Computed values

B31 NiSi(100) surface, 10.3 Å slab; PBEsol; surface energy σ 2.43 J m⁻²
MoHf(010) surface (space group Cmmm), 14.7 Å slab; SevenNet-l3i5 (machine-learned potential); surface energy σ 1.10 J m⁻²
Si2CGe (space group Cm), (010) surface, 5.1 Å film; RPBE (remark: doubtful: it includes the strain energy of another functional's geometry); surface energy σ 1.00 J m⁻²
SnMn3(0001) surface (space group P63/mmc), 8.5 Å slab; PBE (remark: doubtful: it includes the strain energy of another functional's geometry); surface energy σ 1.55 J m⁻²
Pb2SSe(100) surface (space group P4/nmm), 6.4 Å slab; r2SCAN; surface energy σ 0.48 J m⁻²
low quartz (SiO2), (0001) face, 5.5 Å slab; PBE (remark: doubtful: it includes the strain energy of another functional's geometry); surface energy σ 2.21 J m⁻² [expt.: SiO2 (quartz, P3121): mean surface energy 0.78 J/m² (powder)]
FeSi-type AlPt(001) surface, 9.8 Å slab; MEAM (force field); surface energy σ 1.40 J m⁻²
rutile-type WO2(100) surface, 12.4 Å slab; BLYP (remark: doubtful: it includes the strain energy of another functional's geometry); surface energy σ 1.47 J m⁻²
orthorhombic NiGe (space group Pnma), (100) surface, 13.5 Å film; PBE; surface energy σ 1.71 J m⁻²
GaSb(100) surface (space group I-4m2), 21.8 Å slab; LDA (remark: doubtful: it includes the strain energy of another functional's geometry); surface energy σ 0.54 J m⁻²
BiCuSeO (space group P4/nmm), (100) surface, 7.8 Å film; LDA+U (remark: doubtful: it includes the strain energy of another functional's geometry); surface energy σ 0.84 J m⁻²
antifluorite Li2S(110) surface (space group Fm-3m), 8.1 Å slab; PBE; surface energy σ 0.50 J m⁻²
Zn3Li(0001) surface (space group P63/mmc), 8.6 Å slab; PBEsol+D3(BJ) (remark: doubtful: it includes the strain energy of another functional's geometry); surface energy σ 1.47 J m⁻²
YNi2B2C (space group I4/mmm), (100) surface, 3.5 Å film; RPBE (remark: doubtful: it includes the strain energy of another functional's geometry); surface energy σ 2.08 J m⁻²
Zn2CdTe3(11-20) surface (space group P3m1), 8.9 Å slab; CHGNet 0.3.0 (machine-learned potential); surface energy σ 0.07 J m⁻²
Ag(11-20) surface (space group R-3m), 8.6 Å slab; SCC-DFTB (tight binding); surface energy σ 1.22 J m⁻² [expt.: Ag (Fm-3m): mean surface energy 1.12 J/m² (at the melting point)]
AlGaN2(11-20) surface (space group P3m1), 7.9 Å slab; PBEsol; surface energy σ 2.13 J m⁻²
zinc-blende AlP(110) surface, 9.7 Å slab; PBEsol; surface energy σ 1.00 J m⁻²
Ni2PtFe3(100) surface (space group C2/m), 3.8 Å slab; MACE-MPA-0 (machine-learned potential); surface energy σ 2.21 J m⁻²
CoNiSi2 (space group Pmc21), (010) surface, 5.8 Å film; MACE-MPA-0 (machine-learned potential); surface energy σ 2.90 J m⁻²
CuNi(001) surface (space group C2/m), 4.2 Å slab; MACE-MPA-0 (machine-learned potential); surface energy σ 1.64 J m⁻²
NiTiGe2(100) surface (space group Pmn21), 3.9 Å slab; r2SCAN; surface energy σ 1.10 J m⁻²
NiCoSi4(001) surface (space group C2/m), 12.9 Å slab; LDA (remark: doubtful: it includes the strain energy of another functional's geometry); surface energy σ 2.18 J m⁻²
Al2Ni(001) surface (space group Immm), 12.0 Å slab; LDA; surface energy σ 1.82 J m⁻²
wurtzite BP (space group P63mc), (11-20) surface, 6.3 Å film; LDA; surface energy σ 2.00 J m⁻²
NbTaAsP(010) surface (space group Imm2), 3.4 Å slab; PW91 (remark: doubtful: it includes the strain energy of another functional's geometry); surface energy σ 1.75 J m⁻²
MoWSi4(100) surface (space group C2/m), 11.7 Å slab; PBE (remark: doubtful: it includes the strain energy of another functional's geometry); surface energy σ 2.48 J m⁻²
SnCuInAg(100) surface (space group Pmn21), 6.2 Å slab; PBEsol+D3(BJ) (remark: doubtful: it includes the strain energy of another functional's geometry); surface energy σ 1.25 J m⁻²
HfWO4(100) surface (space group Pmmm), 7.6 Å slab; PBEsol; surface energy σ 1.60 J m⁻²
Ni(110) surface, 3.7 Å slab; PBE (remark: doubtful: it includes the strain energy of another functional's geometry); surface energy σ 2.62 J m⁻² [expt.: Ni (Fm-3m): mean surface energy 2.385 J/m² (high temperature, printed temperature unit doubtful)]
CoCu3 (space group R-3m), (11-20) surface, 3.7 Å film; PBEsol; surface energy σ 2.13 J m⁻²
CdPdO3(010) surface (space group Cc), 14.2 Å slab; SevenNet-l3i5+D3(BJ) (machine-learned potential); surface energy σ 0.61 J m⁻²